Computed values

| formula | symmetry | case | theory | remark | result |
|---|---|---|---|---|---|
| ordered Cd<sub>0.75</sub>Zn<sub>0.25</sub>Se<sub>0.25</sub>Te<sub>0.75</sub> | R3m | biaxially strained by -1.5% in the (10-10) plane | SevenNet-0 (machine-learned potential) | - | lowest Γ-point phonon frequency excluding acoustic modes (imaginary reported as negative) 22.45 1/cm |
| Cd<sub>5</sub>HgS<sub>4</sub>Se<sub>2</sub> | P3m1 | - | DFT (PBEsol) | - | heat of formation -0.54 eV atom⁻¹ |
| Bi4Te3O4 | Amm2 | - | r2SCAN meta-GGA | - | density 8.723 g/cm³; average nearest-neighbor distance 2.498 angstrom; length of lattice vector a 8.820 angstrom; lattice constant b 3.989 angstrom; c-axis lattice parameter 13.88 angstrom; average Te-site bond length (first coordination sphere) 3.220 angstrom |
| MgZn<sub>2</sub>P<sub>2</sub> (magnesium zinc phosphide) | P-3m1 | - | HSE06 hybrid DFT | - | theoretical energy band gap 1.24 eV |
| AlGaSe<sub>5</sub> (aluminum gallium selenide) | I-4 | - | DFT-LDA | - | CBM effective mass 0.20 m0 |
| NaIrTe<sub>2</sub> (sodium iridium telluride) | R3m | - | DFT (PBEsol) | doubtful: two programs disagree under PBEsol | heat of formation -0.38 eV atom⁻¹ |
| SrCaAu2Zn | Imm2 | - | HSE06 hybrid DFT | - | lowest Γ-point phonon frequency excluding acoustic modes (imaginary reported as negative) 53.11 1/cm |
| Ra2LaBiO6 | C2/m | - | DFT-LDA | doubtful | hole conductivity effective mass (directional harmonic mean) 2.103 m0 |
| Sr2Co2GaGe | P4mm | - | HSE06 hybrid DFT | doubtful: a missing or small moment may come from starting with too little spin, or none | bulk modulus B<sub>0</sub> 29 GPa |
| Zr-Rh-Ga compound ZrRh<sub>2</sub>Ga | Immm | - | HSE06 hybrid DFT | - | near-Fermi-level density of states (DOS, window half-width ≈ 0.4 eV) 0.232 states/eV per atom |
| Sr<sub>2</sub>Ru<sub>4</sub>GaGeAs<sub>2</sub> | Amm2 | - | r2SCAN+SOC | - | average volume per atom 19.3 Å3/atom |
| Sr<sub>2</sub>LaAgF<sub>8</sub> (strontium lanthanum silver fluoride) | I4/mmm | - | WC | - | heat of formation -3.47 eV atom⁻¹ |